Simulation summary

Within PBEsol, wurtzite AlN with Hf on 6.25% of the cation sites and compensating vacancies on 2.08% of the cation sites ((0001) film at +2% biaxial strain, one quasi-random Al44Hf3N48 cell) (remark: the same calculation in r2SCAN+rVV10 missed its lab check) is found to have an optical dielectric constant normal to the c-axis of 4.82 and a high-frequency dielectric constant parallel to the c axis of 5.06. Within LAK on r2SCAN geometries, an O atom (bonded to 1 In, 1 Ga and 1 Zn; 3.56 Å from the defect) at an O vacancy (charge +2; the missing O was bonded to 1 In, 1 Ga and 1 Zn; nearest metals Ga at 1.8 Å, Zn at 1.8 Å, In at 2.2 Å, Zn at 2.8 Å and Zn at 3.3 Å) in amorphous InGaZnO4 of low density (5.53 g/cm³) (remark: such values missed their lab check; a learned potential made the glass) is found to have a C_Q (e²qQ/h) of ¹⁷O of 4.71 MHz. Ti(NMe2)4 adsorbed on bare Ir(111) (coverage 0.98 per nm², intact) was studied in r2SCAN+rVV10, where its deformation energy of the substrate equals 0.88 eV, its molecular deformation energy on adsorption equals 1.80 eV, its ΔE_int of the deformed adsorbate and slab equals -6.28 eV and its E_ads,nl (nonlocal dispersion part of the adsorption energy) equals -1.54 eV. Within PBEsol ΔSCF on r2SCAN geometries, the mean line of the regular O atoms 3 to 5.5 Å from the metal in the amorphous SiO2 in a stack of metal-insulator-metal stack of amorphous HfO₂ and amorphous SiO₂ with TiN(001) electrodes (oxygen excess of 1.7 nm⁻²) (remark: one small model of the interface; the oxide's binding energies are probably too high) is found to have an O 1s BE (vs. EF, calibrated to one measured line) of 532.59 eV.